Calculated properties

| crystal | symmetry | system | method | remark | result |
|---|---|---|---|---|---|
| rhombohedral perovskite lanthanum aluminum oxide | - | Hᵢ-Mg_Al, ground-state configuration in each charge state | HSEsol | not checked against measurements | (1+/0) thermodynamic transition level above the valence band edge 0.16 eV |
| zinc-blende SiGe | F-43m | Cr on Si's site, an ordered alloy, charge 0, spin 1, about Td symmetry, nucleus: Cr with 4 Ge at 2.48 Å, part of the defect and with the most spin | r²SCAN on HSE06 geometries | transition-metal guests' couplings missed their lab check; may be spin-contaminated; the orbital term is left out, and may be large; in a test radical the isotropic part was over 25% off the all-electron value | A_iso(⁵³Cr) -8.63 MHz; b(⁵³Cr) (hyperfine convention A∥ = a_iso + 2b) 0.00 MHz |
| bare WC(0001), ending in W | - | ordered monolayer of the amine C8H19N (R-NH2 → RNH2*, R = octyl), 5.47 molecules per nm², 2 per cell | rev-vdW-DF2 | this kind of calculation missed its lab check; such changes were mostly too negative | work function shift ΔΦ on coating -3.06 eV |
| a regular Si-Si bond near the interface of SiO2 on relaxed Si0.5Ge0.5(001) | - | 0.7 Å into the Si0.5Ge0.5 from interface 2 | HISS | one site in one model; shallow levels aren't counted | charge state stable throughout the band gap of Si₀.₅Ge₀.₅ 0.00 e |
| surface reaction SiH₂I₂(ads) → SiH₂I(ads) + I(ads) on Co/Si-terminated CoSi(100) initially covered with PF₃ at 4.3 per nm² | - | supercell area of 1.17 nm² | harmonic transition-state theory on RPBE//rev-vdW-DF2 | only an estimate, as no saddle converged | base-10 logarithm of the per-site reverse rate constant in s⁻¹ at 300 °C and unit coverages -9.0; log10 of the reactive sticking probability at 300 °C, assuming no blocking by the layer -28.5 |
| reaction of MoO₂Cl₂ with CH₃CH₂OH to form MoO₂(CH₃CH₂O)Cl and HCl in the gas phase | - | - | PW6B95-D3(BJ)//ωB97X-D3(BJ) | the same calculation in ωB97M-V missed its lab check on transition metals' reaction enthalpies | ΔrH(298 K) 1.4 kJ/mol |
| N on O's site with added H near the interface of amorphous HfO2 on amorphous InGaZn4O7 | - | 2.7 Å into the amorphous InGaZn4O7 from interface 1 | HSE06 | one site in one model; the passivant doesn't stay bonded at the defect; its depth differs with its charge | net spin moment of the cell at charge +6 0.00 μ_B |
| reaction Sc(acac)3(g) + SiHCl3(g) → ScSi(s) + 9/2 C2H2(g) + 6 CO(g) + 5 H2(g) + 3 HCl(g) | - | acac: acetylacetonate | optB88-vdW//rev-vdW-DF2 | this method missed its lab check, putting depositions too far uphill | reaction energy (electronic) 26.97 eV; ΔrG at 200 °C, pi = 1 bar for every gas 13.30 eV; ΔrG at 300 °C, pi = 1 bar for every gas 10.89 eV; ΔrG at 400 °C, pi = 1 bar for every gas 8.48 eV |
| α-cristobalite SiO₂(101) surface with 4.9 single silanol groups per nm² | - | band of the C-C stretch of CH3 bonded to C (one mode per cell) at the reacting site after the step O-MoCl4* + AlEt3 → O-MoEtCl3* + AlEt2Cl (earlier: MoCl5 binds at O-H and loses Cl as HCl), 1.6 nm² surface cell | r²SCAN+rVV10 | not checked against measurements; the product may have lower forms | IR band intensity per simulation cell (electric field along the surface normal) 5.1 km/mol |
| acid dissociation [Sr(SO₄)(H₂O)₇] ⇌ [Sr(SO₄)(OH)(H₂O)₅]⁻ + H₂O + H⁺ in aqueous solution | - | ligand, in any protonation state: sulfate | ωB97M-V/SMD//B3LYP-D4 with no outer waters and a literature proton hydration energy | this method missed its lab check; the method's mean absolute error on like measurements is 4.1 log units | −log Ka at 25 °C 17.0; standard reaction Gibbs energy at 25 °C 97.1 kJ/mol |
| a-InGaZnO (In:Ga:Zn = 1:4:1) | - | Zn atom (bonded to 5 O; 3.99 Å from the defect) at interstitial H (charge +1; as a hydroxyl; nearest metals Ga at 2.5 Å, Ga at 2.6 Å, Ga at 2.6 Å, Ga at 3.1 Å and Ga at 3.2 Å) | r²SCAN | not checked against measurements; a learned potential made the glass; without the cell's charged background, about 0.2 eV higher per unit of positive charge; with the core hole its sign may differ | initial-state Zn 1s core-level binding energy shift relative to the Zn average in the defect-free film -0.32 eV; initial-state zinc 1s core-electron binding energy minus that of the same atom without the defect 0.01 eV |
| pristine am-Al₂O₃ surface | - | O atom (bonded to H and C, and to Al of the surface) of intact adsorbed acetylacetone (enol), adsorbed at an areal density of 0.90/nm² | HSE06 ΔSCF on r²SCAN+rVV10 geometries | not checked against measurements; one small patch, and a learned potential made the glass; at best metastable, as a reacted form is lower | ΔEB(O 1s) relative to O bonded to H and C in the free Hacac molecule 0.65 eV |
| amorphous In-Ga-Zn oxide (In:Ga:Zn = 2:1:1) | - | Zn atom (bonded to 4 O; to 5 O without the defect; 3.56 Å from the defect) at an O vacancy holding one H (charge -1; as H on metal; the missing O was bonded to 2 In and 1 Ga; nearest metals In at 2.0 Å, In at 2.1 Å, Ga at 2.1 Å, Zn at 2.7 Å and Zn at 3.2 Å) | LAK on r²SCAN geometries | such values missed their lab check; a learned potential made the glass; it may ionize in a larger cell; metals trap two of the electrons, and in HSE06 such forms are almost never as stable as charge +1 | C_Q(⁶⁷Zn) 39.2 MHz |
| amorphous phase of GeSe | - | one H2O molecule, site of lowest insertion energy in one supercell, nearest atom of the unperturbed glass 3.1 Å from its center, tightest contact O–Ge 3.01 Å, thermal motion neglected | r²SCAN+rVV10 | a learned potential made the glass | highest harmonic frequency of the guest (host atoms fixed) 3790 cm-1; 2nd highest harmonic frequency of the guest (host atoms fixed) 3680 cm-1; ω_harm of the guest (3rd highest mode, fixed host) 1580 cm-1; harmonic vibrational frequency of the guest's 4th highest mode with the glass atoms frozen 370 cm-1; harmonic vibrational frequency of the guest's 5th highest mode with the glass atoms frozen 310 cm-1; harmonic vibrational frequency of the guest's 6th highest mode with the glass atoms frozen 160 cm-1 |
| MgO | Fm-3m | Re on Mg's site, charge +2, 3 unpaired electrons, no free-carrier scattering, 1e20 defects/cm³ | PBEsol (partly with r²SCAN force constants) + T-matrix and Boltzmann transport | the same calculation in r2SCAN missed its lab check on dopants that give free carriers; leaves out scattering by the defect's spin or reorientation | lattice thermal conductivity at 300 K with defect scattering from the mass difference only 42.1 W/m-K |
| amorphous phase of Zn₂SiO₄ | - | reaction Si-O + CH3OH → Si-OCH3 + H-O of one molecule with one Si-O bond, for cleavage of one typical Si–O bond of length 1.62 Å, Si center bound to 4 O, departing O bound to 1 Si and 2 Zn, angles at O of 120° and 141° to the bond | r²SCAN+rVV10 | a learned potential made the glass; other bonds change too; rough, as the saddle's unstable mode wasn't resolved; leaves out any barrier to the bond's final parting | ΔZPE‡ relative to the separated gas molecule and glass host 0.08 eV |